Calculated properties

ilmenite-type magnesium metastannate, under biaxial strain of -0.5% in the (0001) plane; WC; orientationally averaged effective hole mass (harmonic average): 1.892 m_0; energy difference ΔE with respect to the unstrained lattice: 0.599 meV per atom; ⟨σ∥⟩ (tension positive): -1.675 GPa
PbCd3Se4 [R3m]; DFT-r2SCAN; orientationally averaged effective hole mass (harmonic average): 0.795 m_0
Ba₃SnTi₂O₉ [P4/mmm]; LAK; orientationally averaged effective hole mass (harmonic average): 1.248 m_0
WMo₃S₈ [Pmm2], under biaxial strain of +2% in the (010) plane; GFN1-xTB (tight binding) (remark: doubtful: it relaxed to a cell whose proportions differ from the given one's by over 8%); orientationally averaged effective hole mass (harmonic average): 0.870 m_0; energy difference ΔE with respect to the unstrained lattice: 8.476 meV per atom; ⟨σ∥⟩ (tension positive): 3.737 GPa
La4Y2O9 [C2/m]; DFT-r2SCAN; orientationally averaged effective hole mass (harmonic average): 1.988 m_0
YLuO₃ [Pm3̄m]; DFT-PBEsol; orientationally averaged effective hole mass (harmonic average): 0.734 m_0
BaSrSb₄O₁₂ [P2/m], -2.25% biaxial strain in (001), no Poisson relaxation; DFT-PBE (remark: doubtful); orientationally averaged effective hole mass (harmonic average): 2.463 m_0
InBN₂ [P3m1]; DFT-PBE; orientationally averaged effective hole mass (harmonic average): 0.347 m_0
HfZr4O10 [R-3m]; DFT-PBEsol; orientationally averaged effective hole mass (harmonic average): 0.711 m_0
AsTaO4 [Cmmm], at 4.5 GPa; GLLB-SC; orientationally averaged effective hole mass (harmonic average): 1.548 m_0
GaAl5PSb4As [Pm], -0.75% biaxial strain in the (100) plane; DFT-PBE; orientationally averaged effective hole mass (harmonic average): 0.164 m_0; energy difference ΔE with respect to the unstrained lattice: 1.135 meV per atom; ⟨σ∥⟩ (tension positive): -0.871 GPa
AgCuHgI₄ [P222]; optB88-vdW+U; orientationally averaged effective hole mass (harmonic average): 0.456 m_0
Ba₂SrTi₃O₉ [Pm]; DFT-PBEsol (remark: doubtful); orientationally averaged effective hole mass (harmonic average): 1.176 m_0
Rb4Pd3Ni3S8 [C2], +2% biaxial strain in the (001) plane; DFT-PBE (remark: doubtful); orientationally averaged effective hole mass (harmonic average): 3.492 m_0
PbHgS₂ [P3m1]; r2SCAN+rVV10; orientationally averaged effective hole mass (harmonic average): 0.654 m_0
Sc₂AlBiO₆ [R3]; DFT-PBE; orientationally averaged effective hole mass (harmonic average): 2.739 m_0
WMoS₄ [P6̄m2], under biaxial strain of -1.2% in the (0001) plane; LDA (VWN); orientationally averaged effective hole mass (harmonic average): 0.726 m_0
Cd₂SiMoO₇ [Cm]; DFT-PBEsol; orientationally averaged effective hole mass (harmonic average): 3.314 m_0
ZrSn3S7Se [P3m1]; DFT (LDA) (remark: doubtful: the gap is so narrow that the bands may be inverted); orientationally averaged effective hole mass (harmonic average): 0.289 m_0
BaSnS₂ [P2₁/c], ε_[010] = -1%, uniaxial; DFT-PBEsol; orientationally averaged effective hole mass (harmonic average): 0.408 m_0; energy difference ΔE with respect to the unstrained lattice: 0.374 meV per atom; uniaxial stress (tension positive): -0.434 GPa
InAlO₃ [R3c]; PBE+D3(BJ) (remark: doubtful); orientationally averaged effective hole mass (harmonic average): 2.660 m_0
cubic SrTiO3 [Pm-3m]; DFT-r2SCAN (remark: doubtful); orientationally averaged effective hole mass (harmonic average): 1.145 m_0
In₂AlN₃ [P3m1], +2% biaxial strain in (0001), no Poisson relaxation; DFT-PBE (remark: doubtful: the gap is so narrow that the bands may be inverted); orientationally averaged effective hole mass (harmonic average): 0.171 m_0
anatase hafnium oxide, under biaxial strain of +0.5% in the (001) plane; DFT-PBEsol (remark: doubtful); orientationally averaged effective hole mass (harmonic average): 1.036 m_0